Crystal & Space group & System & Method & Remark & Result \\
\hline
C₂H₆ON₂ & P2₁/c & - & r2SCAN+rVV10 & - & density 1.46 g/cm³; energy relative to competing phases 64 meV/atom; atomization energy per atom 4.24 eV/atom \\
monoclinic barium iridate & C2/m & neutral vacant O site, oxygen chemical potential at its upper limit & r2SCAN meta-GGA & - & formation energy 2.8 eV \\
yttrium silicide (Y₄Si₃) & I-43d & mercury dissolved at low concentration & r2SCAN meta-GGA & - & solution energy of Hg on the Si site -0.09 eV; Si-site substitutional solution enthalpy of Hg at solute saturation 0.65 eV; change in supercell volume on replacing one silicon atom with mercury 5.9 Å3 \\
Ba3InSb3 & Cmce & - & r2SCAN+rVV10 & - & density 5.26 g/cm³; energy relative to competing phases -2 meV/atom; atomization energy per atom 3.63 eV/atom \\
tungsten osmium nitride (W₂OsN) & P6₃/mmc & - & r2SCAN meta-GGA & - & density 18.90 g/cm³; energy relative to competing phases 16 meV/atom; atomization energy per atom 7.49 eV/atom; DOS at E_F 0.30 per eV per atom \\
scandium vanadium silicide (ScVSi) & P4/nmm & - & r2SCAN meta-GGA & the magnetic order is undecided & net spin moment 0.2 μB per atom \\
cesium silver yttrium chloride (Cs₂AgYCl₆) & Fm-3m & - & r2SCAN+rVV10 & - & splitting between the lowest and next conduction bands at the conduction band minimum 0.16 eV; smallest energy separation to the next band among states near the valence band maximum 0.00 eV; effective hole mass m_h* along the direction of smallest mass 1.22 m0; m_h* along the heaviest direction 1.22 m0; depth of the highest opposite-spin valence state below the valence band maximum 0.00 eV; separation ΔE between the top valence band and the next lower band at the hole band edge 0.00 eV \\
(100) sulvanite-type copper tantalum telluride surface & - & - & r2SCAN meta-GGA & - & γ_surf 0.4 J m-2 \\
strontium ruthenium hydride (Sr₅Ru₃H₁₆) & R3m & - & r2SCAN meta-GGA & - & bulk modulus 53 GPa \\
intermetallic MnCoPtSn & P4₂/mmc & - & r2SCAN meta-GGA & - & V/N 15 Å3/atom \\
Hf₂N₂S & P-3m1 & - & r2SCAN+rVV10 & - & ΔE_f -2.0 eV/atom \\
tantalum gold carbide (Ta₈Au₂C₇) & P-3m1 & - & r2SCAN meta-GGA & - & V/N 12 Å3/atom \\
Al₁₆Hf₇PO₃₉N & P1 & - & r2SCAN0 & - & ΔE_f -3.3 eV/atom \\
MnGeO₄ & P4₂/m & - & r2SCAN meta-GGA & - & V/N 11 Å3/atom \\
K₇SmIrTa₇O₂₄ & P1 & - & r2SCANh & 4f moments left out; the magnetic order is undecided & net spin moment 0.1 μB per atom \\
In₅As₃P₂ & C2 & - & r2SCAN meta-GGA & - & V/N 27 Å3/atom \\